monoclinic indium digermanate | r2SCAN | share of In s in the conduction edge 50.0 %
orthorhombic barium indium oxide | r2SCAN | share of In s in the conduction edge 34.5 %